Calculated properties

zinc-blende GaSb in F-43m, -3% biaxial strain in the (110) plane by DFT (r2SCAN) → energy relative to the unstrained cell 19.90 meV/atom, mean in-plane stress, positive in tension -3.789 GPa
GeSn₂S₃Se₃ in R3, No. 146 by DFT-LDA (remark: doubtful) → hole mass (harmonic mean over directions) 0.529 m_e